First-principles data

Mo(CH₂CHCH₂)₄ on NH-precovered Mo(110) (9.1 NH/nm²), 1.75 nm² of surface per periodic cell by rev-vdW-DF2 (remark: the layer rearranges into a higher form than its reference, and a lower one may exist; the layer has a lower arrangement that the search missed) => shortest bond from adsorbate C to surface Mo 2.20 Å, shortest bond from adsorbate H to surface Mo 2.09 Å, longest Mo-C bond length within the adsorbate 2.60 Å, longest C-C bond length within the adsorbate 1.54 Å